Calculated properties

When MoCoZn2 (P4/mmm) ([001], [110] shear strain component = +6.75%) is calculated with WC, the density of states within about 0.2 eV of the Fermi level is 1.138 states/eV per atom, the mean Fermi velocity is 2.520 10⁵ m/s, the spin polarisation near the Fermi level is -53.21 % and the largest spin moment on one atom is 1.458 μB.